r²SCAN predicts that K$_{3}$TcO$_{5}$ (P3$_{1}$21) has an electrons per atom (filled shells, K 3p) of 6.0, a band centre from the valence band top (filled shells, K 3p) of -11.72 eV, an electrons per atom (filled shells, Tc 4d) of 4.2, a band centre from the valence band top (filled shells, Tc 4d) of -4.58 eV, an electrons per atom (filled shells, O 2p) of 4.9 and a band centre from the valence band top (filled shells, O 2p) of -1.85 eV.
r²SCAN gives MgPd$_{5}$Ga (P4/mmm) an electrons per atom (filled shells, Pd 4d) of 9.4, a band centre from the Fermi level (filled shells, Pd 4d) of -2.45 eV, an electrons per atom (filled shells, Ga 4s) of 1.2, a band centre from the Fermi level (filled shells, Ga 4s) of -6.85 eV, an electrons per atom (filled shells, Ga 4p) of 2.0 and a band centre from the Fermi level (filled shells, Ga 4p) of -3.35 eV.
r2SCAN+rVV10 predicts that La$_{8}$Bi$_{5}$Se (I$\bar{4}$) has an electrons per atom (filled shells, Bi 6p) of 3.5, a band centre from the Fermi level (filled shells, Bi 6p) of -2.49 eV, an electrons per atom (filled shells, Se 4p) of 4.4 and a band centre from the Fermi level (filled shells, Se 4p) of -4.36 eV.
r²SCAN predicts that Hf$_{3}$Zr$_{3}$Al$_{2}$ (R32) has an electrons per atom (filled shells, Hf 5d) of 3.0, a band centre from the Fermi level (filled shells, Hf 5d) of -1.56 eV, an electrons per atom (filled shells, Zr 4d) of 3.1, a band centre from the Fermi level (filled shells, Zr 4d) of -1.52 eV, an electrons per atom (filled shells, Al 3p) of 2.5 and a band centre from the Fermi level (filled shells, Al 3p) of -2.32 eV.
r²SCAN gives Ni$_{5}$Ir (P$\bar{6}$2m) an electrons per atom (filled shells, Ni 3d) of 8.8, a band centre from the Fermi level (filled shells, Ni 3d) of -2.32 eV, an electrons per atom (filled shells, Ir 5d) of 8.0 and a band centre from the Fermi level (filled shells, Ir 5d) of -3.82 eV.
r²SCAN gives La2Pt3Ga (Fmmm) an electrons per atom (filled shells, Ga 4s) of 1.2, a band centre from the Fermi level (filled shells, Ga 4s) of -6.75 eV, an electrons per atom (filled shells, Ga 4p) of 2.0 and a band centre from the Fermi level (filled shells, Ga 4p) of -2.92 eV.
r²SCAN gives LaAgGaAl$_{2}$ (Imm2) an electrons per atom (filled shells, La 5d) of 2.2, a band centre from the Fermi level (filled shells, La 5d) of -2.10 eV, an electrons per atom (filled shells, La 4f) of 0.1, a band centre from the Fermi level (filled shells, La 4f) of -1.63 eV, an electrons per atom (filled shells, Ag 4d) of 9.7 and a band centre from the Fermi level (filled shells, Ag 4d) of -5.40 eV.
r2SCAN+U predicts that EuGe$_{2}$VO$_{7}$ (C2) has an electrons per atom (filled shells, Ge 4p) of 1.0, a band centre from the Fermi level (filled shells, Ge 4p) of -5.98 eV, an electrons per atom (filled shells, V 3d) of 3.0, a band centre from the Fermi level (filled shells, V 3d) of -3.00 eV, an electrons per atom (filled shells, O 2p) of 5.0 and a band centre from the Fermi level (filled shells, O 2p) of -4.29 eV.
r2SCAN+rVV10 gives MgAs$_{2}$I$_{8}$ (P$\bar{1}$) an electrons per atom (filled shells, As 4s) of 1.9, a band centre from the valence band top (filled shells, As 4s) of -10.19 eV, an electrons per atom (filled shells, As 4p) of 2.8, an electrons per atom (filled shells, I 5p) of 5.2 and a band centre from the valence band top (filled shells, I 5p) of -1.62 eV.
r2SCAN+rVV10 gives La$_{2}$AgGaSe$_{5}$ (Cmc2$_{1}$) an electrons per atom (filled shells, Ag 4d) of 9.9, a band centre from the valence band top (filled shells, Ag 4d) of -3.07 eV, an electrons per atom (filled shells, La 5d) of 1.8, an electrons per atom (filled shells, La 4f) of 0.2, a band centre from the valence band top (filled shells, La 4f) of -1.42 eV and an electrons per atom (filled shells, Ga 4s) of 1.0.
r2SCAN+rVV10 gives HgGe$_{2}$S$_{4}$ (I4/m) an electrons per atom (filled shells, Hg 5d) of 10, a band centre from the valence band top (filled shells, Hg 5d) of -4.49 eV, an electrons per atom (filled shells, Ge 4s) of 1.2, a band centre from the valence band top (filled shells, Ge 4s) of -10.16 eV, an electrons per atom (filled shells, Ge 4p) of 2.1 and an electrons per atom (filled shells, S 3p) of 4.5.
r²SCAN predicts that Y$_{2}$AuZn$_{4}$Al$_{3}$ (P$\bar{4}$m2) has an electrons per atom (filled shells, Al 3p) of 3.0 and a band centre from the Fermi level (filled shells, Al 3p) of -2.85 eV.
r²SCAN gives CrFeIr$_{6}$ (P$\bar{6}$m2) an electrons per atom (filled shells, Cr 3d) of 5.0, a band centre from the Fermi level (filled shells, Cr 3d) of -2.57 eV, an electrons per atom (filled shells, Fe 3d) of 6.5, a band centre from the Fermi level (filled shells, Fe 3d) of -3.59 eV, an electrons per atom (filled shells, Ir 5d) of 7.9 and a band centre from the Fermi level (filled shells, Ir 5d) of -3.86 eV.
r²SCAN predicts that anti-ThCr2Si2-type Gd$_{2}$BiO$_{2}$ has an electrons per atom (filled shells, Bi 6p) of 3.7, a band centre from the Fermi level (filled shells, Bi 6p) of -1.91 eV, an electrons per atom (filled shells, O 2p) of 4.8 and a band centre from the Fermi level (filled shells, O 2p) of -4.73 eV.
r²SCAN predicts that half-Heusler HfPdSn has an electrons per atom (filled shells, Sn 5p) of 3.1 and a band centre from the valence band top (filled shells, Sn 5p) of -2.73 eV.
r²SCAN gives BaMg$_{5}$ (F$\bar{4}$3m) an electrons per atom (filled shells, Ba 5p) of 6.0 and a band centre from the Fermi level (filled shells, Ba 5p) of -14.03 eV.
r2SCAN+rVV10 gives Y$_{5}$CoTe$_{2}$ (Pnma) an electrons per atom (filled shells, Te 5p) of 4.4 and a band centre from the Fermi level (filled shells, Te 5p) of -4.59 eV.
r²SCAN gives IrCu5Ga2 (Pbam) an electrons per atom (filled shells, Ir 5d) of 8.2, a band centre from the Fermi level (filled shells, Ir 5d) of -2.99 eV, an electrons per atom (filled shells, Cu 3d) of 9.7, a band centre from the Fermi level (filled shells, Cu 3d) of -3.37 eV, an electrons per atom (filled shells, Ga 4s) of 1.3 and a band centre from the Fermi level (filled shells, Ga 4s) of -7.36 eV.
r2SCAN+rVV10 predicts that C$_{6}$H$_{12}$N$_{2}$O$_{6}$P$_{2}$Zn$_{2}$ (P2$_{1}$/c) has an electrons per atom (filled shells, N 2p) of 3.6, a band centre from the valence band top (filled shells, N 2p) of -4.47 eV, an electrons per atom (filled shells, H 1s) of 0.7, a band centre from the valence band top (filled shells, H 1s) of -5.03 eV, an electrons per atom (filled shells, Zn 3d) of 9.9 and a band centre from the valence band top (filled shells, Zn 3d) of -4.07 eV.
r²SCAN gives Pd$_{6}$In$_{2}$H (Fm$\bar{3}$m) an electrons per atom (filled shells, H 1s) of 1.1 and a band centre from the Fermi level (filled shells, H 1s) of -6.59 eV.
r²SCAN predicts that NaIr(SO4)2 (C2/m) has an electrons per atom (filled shells, Ir 5d) of 7.1, a band centre from the valence band top (filled shells, Ir 5d) of -2.15 eV, an electrons per atom (filled shells, S 3p) of 1.2, a band centre from the valence band top (filled shells, S 3p) of -8.12 eV, an electrons per atom (filled shells, O 2p) of 4.9 and a band centre from the valence band top (filled shells, O 2p) of -4.99 eV.
r2SCAN+rVV10 gives C$_{24}$H$_{42}$As$_{2}$Cl$_{2}$Pd (P$\bar{1}$) an electrons per atom (filled shells, Pd 4d) of 9.0, a band centre from the valence band top (filled shells, Pd 4d) of -1.61 eV, an electrons per atom (filled shells, C 2p) of 3.3, an electrons per atom (filled shells, As 4s) of 1.4, a band centre from the valence band top (filled shells, As 4s) of -10.62 eV and an electrons per atom (filled shells, As 4p) of 2.8.
r2SCAN+rVV10 gives Mg$_{3}$(AsO$_{4}$)$_{2}$·8H$_{2}$O (C2/m) an electrons per atom (filled shells, H 1s) of 0.4, a band centre from the valence band top (filled shells, H 1s) of -6.61 eV, an electrons per atom (filled shells, As 4s) of 0.5, a band centre from the valence band top (filled shells, As 4s) of -7.80 eV, an electrons per atom (filled shells, As 4p) of 1.2 and a band centre from the valence band top (filled shells, As 4p) of -4.07 eV.
r2SCAN+U+rVV10 predicts that Fr$_{3}$MoCl$_{6}$ (P$\bar{3}$1c) has an electrons per atom (filled shells, Mo 4d) of 4.5, a band centre from the valence band top (filled shells, Mo 4d) of -2.28 eV, an electrons per atom (filled shells, Cl 3p) of 5.6 and a band centre from the valence band top (filled shells, Cl 3p) of -1.84 eV.